Computed values

| Formula | Symmetry | Method | Density [g/cm^3] | E_hull (compound itself excluded from the hull) [meV atom⁻¹] | Atomisation energy per atom [eV per atom] | Fermi-level density of states [per eV per atom] |
|---|---|---|---|---|---|---|
| Ti2Te3 | R-3c | r2SCAN+rVV10 | 6.16 | 32 | 4.31 | 0.41 |